First-principles data

* HfSeTe, neutral vacant selenium site (site 2 of 3) in a sheet, 27-atom cell, μ$_{i}$ = μ$_{i}$(pure element): HSE06 hybrid DFT (remark: doubtful: it includes the strain energy of another functional's geometry) formation energy 3.83 eV
* LaBiO2Te (space group I4mm), neutral Bi-on-La antisite, 25-atom cell, from the pure elements: SG4 formation energy 5.07 eV
* Re$_{2}$SeTe$_{3}$ (space group P$\bar{1}$, triclinic), two-dimensional (2D) nanosheet, 1L: rev-vdW-DF2 ionization energy 4.77 eV
* SrMnP (space group P4/nmm, tetragonal), neutral oxygen at an interstitial site, supercell of 24 atoms: PBEsol+DMFT largest lasting moment of a d shell in the paramagnet 1.869 μB, largest instantaneous moment of a d shell 2.554 μB
* VPd6Cu5 (space group Cmmm), (010) surface, 5.8 Å film: r2SCAN meta-GGA density of states within about 0.2 eV of the Fermi level 0.520 states/eV per atom
* CdSn$_{3}$Se$_{4}$ (space group P4/mmm, tetragonal): HSE06 hybrid DFT density of states within about 0.4 eV of the Fermi level 0.060 states/eV per atom
* PdAsO$_{4}$ (space group I4$_{1}$md, tetragonal), tin substituting for arsenic, 1 of 6 replaced: r2SCAN meta-GGA density of states within about 0.4 eV of the Fermi level 0.296 states/eV per atom
* Sc$_{4}$Pt$_{3}$Ag (space group R$\bar{3}$m, rhombohedral), tantalum substituting for scandium (8-fold site), 1 of 16 replaced: DFT (PBEsol) substitution energy 1.77 eV
* SnGe2 (space group Pmm2), Bi substituting for Sn (site 2 of 4), 1 in 8: optB88-vdW (remark: doubtful: it includes the strain energy of another functional's geometry) substitution energy 0.61 eV
* Mg$_{4}$Au$_{2}$In (10$\bar{1}$1) surface (space group R$\bar{3}$m, rhombohedral), d$_{slab}$ = 4.0 Å: DFT (PBEsol) (remark: doubtful) density of states within about 0.2 eV of the Fermi level 0.464 states/eV per atom
* Mg$_{2}$Sn$_{2}$GeO$_{8}$ (100) surface (space group C2/m, monoclinic), d$_{slab}$ = 5.0 Å: r2SCAN meta-GGA ionization energy 7.39 eV
* Ca$_{3}$HfZr$_{2}$N$_{6}$ (100) surface (space group C2/m, monoclinic), d$_{slab}$ = 14.1 Å: HSEsol ionization energy 3.85 eV
* Al$_{5}$P$_{3}$AsSb (space group R3m, rhombohedral), oxygen substituting for phosphorus (site 2 of 3), 1 of 12 replaced: DFT-LDA (remark: doubtful) net spin moment of the cell 0.329 μB, largest spin moment on one atom 0.031 μB
* Pt$_{8}$Ag (100) surface (space group I4/mmm, tetragonal), d$_{slab}$ = 15.1 Å: EAM (force field) surface energy 1.88 J/m²
* BaHTe<sub>2</sub>Y (space group P4/mmm): PET-OMAD-S (machine-learned potential) volume 30.1 Å³ per atom
* Ga8P5As3 (space group P1), S substituting for As (site 3 of 3), 1 in 6: HSE06 hybrid DFT (remark: doubtful: it includes the strain energy of another functional's geometry) substitution energy 0.92 eV